Calculated properties

DFT-PBEsol gives a (110) film of WIr (about 8 Å thick, with Rh for the outermost Ir) a density of states within about 0.2 eV of the Fermi energy of 0.854 states/eV per atom.
DFT-PBEsol predicts that a W<sub>V</sub> center in VAu<sub>3</sub> (space group Pmmn) (1 in 8) has a density of states within about 0.4 eV of the Fermi energy of 0.857 states/eV per atom, a degree of spin polarisation around E<sub>F</sub> of 11.12 %, a net μ<sub>spin</sub> per cell of 2.224 μ_B and a largest atomic spin magnetic moment of 2.072 μ_B.
DFT-HSE06 predicts that Ta<sub>5</sub>MoMn<sub>2</sub>Ga<sub>4</sub>C<sub>4</sub> (space group Cm) (far pair) (remark: doubtful: it includes the strain energy of another functional's geometry) has an E(pair) − E(isolated defects) of -0.591 eV.
DFT-PBEsol gives Bi substituting for As in BaRh2GaAs (space group I4mm) (1 in 5) a ΔE<sub>sub</sub> of 1.4 eV.
PET-OMat-S (machine-learned potential) predicts that MnFe<sub>4</sub>Ni<sub>2</sub>Ga (space group Amm2) has a G<sub>H</sub> of 60.65 GPa, a Young's modulus (Voigt–Reuss–Hill average) of 163.5 GPa, a max. Γ phonon freq. (computed cell) of 272.0 cm-1, a MnFe<sub>6</sub>Ga–MnNi<sub>6</sub>Ga mixing energy (P-6m2 endmembers as reference) of 5.492 meV/atom, a VRH Poisson's ratio of 0.348 and a longitudinal sound velocity v<sub>l</sub> (polycrystalline) of 5.587 km/s.
DFT-PBEsol gives Sc<sub>4</sub>NbCo<sub>5</sub> (101) (space group P4/mmm) (12.1 Å film) a WF of 3.7 eV.
DFT-PBEsol gives a Ti<sub>Al</sub> center in CuAlCl<sub>4</sub> (space group I-4) (1 in 5) a lattice constant a of 5.476 Å, a length of lattice vector c of 9.981 Å, an average nearest-neighbor distance at the 4-coordinate dopant site of 2.270 Å and a change in cell volume per atom of 1.218 %.
optPBE-vdW predicts that FeCo<sub>3</sub>Rh<sub>4</sub>As<sub>8</sub> (space group Cm) has a density of states within about 0.4 eV of the Fermi energy of 0.526 states/eV per atom.
DFT-r2SCAN predicts that HfVO<sub>4</sub> (space group C2/m) (remark: doubtful) has an orientationally averaged effective hole mass (harmonic average) of 4.101 m_0.
PET-OMat-S (machine-learned potential) predicts that Ca substituting for Mg (next to 2 Ag, 6 Au and 6 Mg) in Mg3Au2Ag2 (space group C2/m) (1 in 12) has a ΔE<sub>sub</sub> of 0.0 eV.
N12 gives the (100) Br2Cl4Cs2Ir surface (space group I4/mmm) (film 7.4 angstroms in thickness) a density of states within about 0.2 eV of the Fermi energy of 0.869 states/eV per atom, a degree of spin polarisation around E<sub>F</sub> of -85.16 % and a largest atomic spin magnetic moment of 0.579 μ_B.
DFT-r2SCAN predicts that TiIrGe (space group P-62m) has a lattice constant a of 6.408 Å, a length of lattice vector c of 3.863 Å, a ρ of 11.34 g/cc, a mean nearest-neighbour distance of 2.542 Å and a mean separation ⟨d⟩ between germanium and its 9 closest neighbors of 2.612 Å.